* Ti2Ag (I4/mmm), Pd substituting for Ag, 1 in 9: DFT (LDA) (remark: doubtful: it includes the strain energy of another functional's geometry) ΔE_sub -1.0 eV
* hexagonal Co3Si (cobalt silicide) (No. 194), Cu atom occupying a Co lattice site (CuCo), 1 in every 18 substituted: hybrid DFT (HSE06) ΔE_sub 0.0 eV